DFT results

Within r2SCAN meta-GGA, a gallium substitutional on titanium (Ga_Ti) in pyrochlore Ti2Lu2O7 in Fd-3m, #227 (1 in every 8 substituted) is found to have a lattice parameter along the a axis of 9.995 Å, a mean distance between the dopant and its 6 nearest neighbours of 1.969 Å and a lattice volume change on a per-atom basis of -0.139 %. orthorhombic rubidium vanadium arsenide (Rb2VAs2) in Ibam, #72 was studied in PBEsol+DMFT, where its largest paramagnetic-state d-shell local moment at long times equals 1.051 μ_B and its largest equal-time local magnetic moment of any d shell equals 2.048 μ_B. A calcium substitutional on vanadium (Ca_V) in spinel V2MgO4 in Fd-3m, #227 (doped with 12.5% calcium) was studied in r2SCAN meta-GGA (remark: not the ground state), where its lattice parameter along the a axis equals 8.479 Å, its mean distance between the dopant and its 6 nearest neighbours equals 2.242 Å and its lattice volume change on a per-atom basis equals 3.101 %. P substituting for Se (site 2 of 4) in TaPt3Se8 in P-3m1 (1 in 24) was studied in HISS, where its near-Fermi-level density of states (DOS, window half-width ≈ 0.4 eV) equals 0.200 states/eV per atom. Se substituting for Br (site 1 of 3) in ZrIBr2 in Amm2 (1 in 16) was studied in HSE06+D3(BJ) (remark: doubtful: it includes the strain energy of another functional's geometry), where its ΔE_sub equals 0.58 eV. rhombohedral ordered CuCNSe0.25S0.75 in R3m, #160 was studied in HSE06 hybrid DFT, where its calculated bandgap energy equals 3.40 eV. Within PBEsol+DMFT, a manganese substitutional on indium (Mn_In) in zinc blende InAs in F-43m, #216 (doped with 6.25% manganese) is found to have a largest paramagnetic-state d-shell local moment at long times of 4.521 μ_B and a largest equal-time local magnetic moment of any d shell of 4.583 μ_B. A (110)-oriented surface of orthorhombic intermetallic Zr2Co2Sn in Cmmm, #65 (7.4 Å slab) was studied in r2SCAN meta-GGA, where its ⟨dNN⟩ equals 2.525 Å, its film thickness (nucleus to nucleus) equals 5.944 Å and its shortest interatomic distance equals 2.446 Å.